1. an O vacancy in amorphous InGaZnO4 of low density (4.75 g/cm³), 168-atom sample no. 8: r2SCAN + transition-state theory (remark: a learned potential made the glass; not checked against measurements; corrected for the glass's own relaxation; a lower path may be missing) log10(D [cm²/s]) (q = +2, T = 100 °C) -23.1, log10(D [cm²/s]) (q = +2, T = 200 °C) -18.7, log10(D [cm²/s]) (q = +2, T = 300 °C) -15.9, log10(D [cm²/s]) (q = +2, T = 400 °C) -13.8